Simulation summary

With GGA-PBEsol, we obtain for the band of the antisymmetric Si-Cl stretch of Cl bonded to Si (one mode per cell) at the reacting site after the step O-H* + Si(nPr)Cl3 → O-Si(nPr)Cl2* + HCl on a-SiO$_2$ (4.1 OH/nm²) (1.5 nm² cell) (remark: one small patch, and a learned potential made the glass; the product may have lower forms) a mean bond distance of the stretching bonds of 2.062 angstrom.